According to rev-vdW-DF2, the reaction Me-amd* + CH3CH2OH* → HMe-amd* + CH3CH2O* on Rh(111) (HMe-amd: N,N'-dimethylacetamidine, Me-amd: N,N'-dimethylacetamidinate) (remark: this method missed its lab check) has an ETS − EIS, with the reactants adsorbed separately as the initial state of 0.19 eV.
At the rev-vdW-DF2 level, the reaction SiCl* + H* → HCl* + Si* on Si-terminated MnP-type RhSi(011) (axes b < a < c) (remark: this method missed its lab check) shows an ETS − EIS, with the reactants adsorbed separately as the initial state of 1.38 eV.
According to optB88-vdW//rev-vdW-DF2, HCl* + O* → OH* + Cl* on the silicon-terminated (10-12) surface of NbSi2 (remark: the same calculation in rev-vdW-DF2 missed its lab check; the surface itself rearranges) has an ETS − EIS, with the reactants adsorbed separately as the initial state of 0.12 eV.
At the rev-vdW-DF2 level, Zn(C2H5)(a) + RuOF4(a) → Zn(C2H5)F(a) + RuOF3(a) on a Ru(0001) surface (remark: this method missed its lab check; a lower minimum lies just before the saddle) shows an ETS − EIS, with the reactants adsorbed separately as the initial state of 0.16 eV.
At the RPBE//rev-vdW-DF2 level, the reaction of Al(CH3CH(CH2)CH3)2* with TiBr4* to form Al(CH3CH(CH2)CH3)2Br* and TiBr3* on Al-terminated Al3Ti(110) (remark: the program warned about an electronic state; close to its periodic image, so may depend on the cell's size; further bonds break past the saddle) shows an ETS − EIS, with the reactants adsorbed separately as the initial state of 0.87 eV.
According to RPBE//rev-vdW-DF2, the reaction BH3* + F* → BH2* + HF* on Ir(211) (remark: an earlier saddle may be higher) has an ETS − EIS, with the reactants adsorbed separately as the initial state of 0.58 eV.
At the RPBE//rev-vdW-DF2 level, the reaction cyclo[C(CH2CH3)CHCH(O)CHCHCH]* + O* → cyclo[C(CHCH3)CHCH(O)CHCHCH]* + OH* on Mo(111) shows an ETS − EIS, with the reactants adsorbed separately as the initial state of 0.58 eV.
According to RPBE//rev-vdW-DF2, the CH3C(CH3)N* + O* → CH3C(CH2)N* + OH* step on the (111) surface of Ni has an ETS − EIS, with the reactants adsorbed separately as the initial state of 1.04 eV.
According to optB88-vdW//rev-vdW-DF2, the reaction MoCl2* + H* → MoCl* + HCl* on Si-terminated Mo3Si(110) (remark: the same calculation in rev-vdW-DF2 missed its lab check) has an ETS − EIS, with the reactants adsorbed separately as the initial state of 1.10 eV.
At the rev-vdW-DF2 level, the reaction ScBr3* + AlH2* → AlH2Br* + ScBr2* on Al/Sc-terminated Al3Sc(111) (remark: this method missed its lab check) shows an ETS − EIS, with the reactants adsorbed separately as the initial state of 1.51 eV.
At the optB88-vdW//rev-vdW-DF2 level, the reaction Ni(CH2CHCH2)(Cp)* + H* → Ni(Cp)* + CH3CHCH2* on Si-terminated NiSi2(111) (remark: the same calculation in rev-vdW-DF2 missed its lab check; only an estimate, as no saddle converged) shows an ETS − EIS, with the reactants adsorbed separately as the initial state of 1.39 eV.
At the optB88-vdW//rev-vdW-DF2 level, the reaction NH* + O* → OH* + N* on Al-terminated γ-TiAl(110) (remark: the same calculation in rev-vdW-DF2 missed its lab check) shows an ETS − EIS, with the reactants adsorbed separately as the initial state of 1.25 eV.
According to RPBE//rev-vdW-DF2, the reaction Si3H8* + I* → SiH3SiH2SiH2* + HI* on Si-terminated TaSi2(10-12) (remark: the surface itself rearranges; only an estimate, as no saddle converged) has an ETS − EIS, with the reactants adsorbed separately as the initial state of 1.18 eV.
At the rev-vdW-DF2 level, the NH3* + F* → NH2* + HF* step on the (110) surface of W (remark: this method missed its lab check; a lower minimum lies just before the saddle) shows an ETS − EIS, with the reactants adsorbed separately as the initial state of 1.03 eV.
According to rev-vdW-DF2, the reaction Cu(Cp)* + H* → Cu* + CpH* on Cu(111) (remark: this method missed its lab check; only an estimate, as no saddle converged) has an ETS − EIS, with the reactants adsorbed separately as the initial state of 1.26 eV.
According to rev-vdW-DF2, the surface reaction AlCl(ads) + H(ads) → Al(ads) + HCl(ads) on Al-terminated Al3Ta(110) (remark: this method missed its lab check; probably too high; only an estimate, as no saddle converged) has an ETS − EIS, with the reactants adsorbed separately as the initial state of 1.10 eV.
At the r²SCAN+rVV10//rev-vdW-DF2 level, *NH3 + *O → *NH2 + *OH on the mixed Co/Si-terminated CoSi2(110) surface (remark: the same calculation in rev-vdW-DF2 missed its lab check; the saddle has no imaginary mode on a rigid slab) shows an ETS − EIS, with the reactants adsorbed separately as the initial state of 0.73 eV.
At the optB88-vdW//rev-vdW-DF2 level, the reaction MoO2Cl2* + Si* → MoO2Cl* + SiCl* on Si-terminated Mo5Si3(110) (remark: the same calculation in rev-vdW-DF2 missed its lab check; a lower minimum lies just before the saddle) shows an ETS − EIS, with the reactants adsorbed separately as the initial state of 0.40 eV.
At the optB88-vdW//rev-vdW-DF2 level, the reaction Ti(N(CH3)2)2* + H* → Ti(N(CH3)2)* + HN(CH3)2* on Si/Ti-terminated C54-TiSi2(131) (axes a < b < c) (remark: the same calculation in rev-vdW-DF2 missed its lab check; the saddle has no imaginary mode on a rigid slab; the surface itself rearranges; the saddle is only one stage's, and another may be higher; DFT didn't follow the whole path) shows an ETS − EIS, with the reactants adsorbed separately as the initial state of 1.34 eV.
At the optB88-vdW//rev-vdW-DF2 level, the reaction MoO2Br2* + SiCl3* → MoO2Br* + SiBrCl3* on Si-terminated tetragonal MoSi2(112) (remark: the same calculation in rev-vdW-DF2 missed its lab check; further bonds break past the saddle) shows an ETS − EIS, with the reactants adsorbed separately as the initial state of 0.81 eV.
At the rev-vdW-DF2 level, *Al(N(CH3)2)3 + *CuI → *Al(N(CH3)2)3I + *Cu over θ-CuAl2(001) (Al-terminated) (remark: this method missed its lab check; the saddle is only one stage's, and another may be higher; DFT didn't follow the whole path) shows an ETS − EIS, with the reactants adsorbed separately as the initial state of 1.30 eV.
According to r²SCAN+rVV10//rev-vdW-DF2, the reaction Mo(NH2)(OH)* + H* → Mo(NH2)* + H2O* on Mo/N-terminated β-Mo2N(001) (remark: the same calculation in rev-vdW-DF2 missed its lab check; the program warned about an electronic state; a much lower path may exist) has an ETS − EIS, with the reactants adsorbed separately as the initial state of 2.34 eV.
According to RPBE//rev-vdW-DF2, *AlH(CH3)2F + *IrF5 → *Ir(CH3)F5 + *AlH(CH3)F on the mixed Al/Ir-terminated IrAl(110) surface (remark: a bond is so stretched that an adsorbate may be little more than its pieces; the barrier may be far too high, as the path may not begin at the reactant's lowest pose; only an estimate, as no saddle converged) has an ETS − EIS, with the reactants adsorbed separately as the initial state of 2.37 eV.
According to rev-vdW-DF2, the reaction Co(EtCp)* + O* → Co(cyclo[C(CHCH3)CHCHCHCH])* + OH* on Co(0001) (remark: this method missed its lab check) has an ETS − EIS, with the reactants adsorbed separately as the initial state of 1.06 eV.
According to rev-vdW-DF2, the reaction RuH2(PF3)4* + H* → RuH(PF3)4* + H2* on Al-terminated RuAl(100) (remark: this method missed its lab check) has an ETS − EIS, with the reactants adsorbed separately as the initial state of 0.06 eV.
At the rev-vdW-DF2 level, the reaction between surface-bound Ta(CH3)2NCl2 and one hydrogen adatom to give Ta(CH3)NCl2 and CH4, both adsorbed, on the N-terminated (10-11) face of epsilon-phase TaN (remark: this method missed its lab check; a lower path, on which other bonds change too, may exist; a much lower path may exist) shows an ETS − EIS, with the reactants adsorbed separately as the initial state of 1.79 eV.
According to rev-vdW-DF2, the reaction AlI* + H* → Al* + HI* on Al/Rh-terminated RhAl(110) (remark: this method missed its lab check; probably too high; only an estimate, as no saddle converged) has an ETS − EIS, with the reactants adsorbed separately as the initial state of 2.37 eV.